Crystal  Symmetry  Functional  Volumetric mass density [g/cm^3]  Energy relative to competing phases [meV/atom]  E_coh [eV/atom]
monoclinic K4Mg2OSe3  Cm, monoclinic  r²SCAN  2.78  179  3.28
trigonal CsBiTe2  P-3m1, trigonal  r²SCAN+rVV10  6.10  12  2.81